1. Sc2AlN3 [P-3m1], +2% uniaxial strain along [1-100]: MACE-MPA-0 (machine-learned potential) lowest optical phonon frequency at Γ (imaginary shown as negative) 163.6 cm⁻¹
2. Cu (copper) [Fm$\bar{3}$m, no. 225]: PBE calculated density 8.777 g/cm^3, average nearest-neighbor distance 2.571 Å, unit-cell parameter a 3.636 Å, average nearest-neighbor distance at the 12-coordinate Cu site 2.571 Å [measured: density = 8.9 g/cm³ (fcc, 298 K), a = 3.62 Å (fcc, 300 K)]
3. VW$_{2}$NbS$_{8}$ [P3m1, no. 156], ε$_{biax}$ = +1.5% in the (0001) plane: PBE+D3(BJ) out-of-plane strain ε$_{⊥}$ for the (0001) orientation -0.432 %
4. BaSe$_{3}$ (barium triselenide) [P$\bar{4}$2$_{1}$m, no. 113], ε$_{biax}$ = +0.75% in the (001) plane: PET-OMAD-S (machine-learned potential) strain energy per atom 0.701 meV per atom, mean in-plane stress σ$_{∥}$ (positive = tensile) 0.546 GPa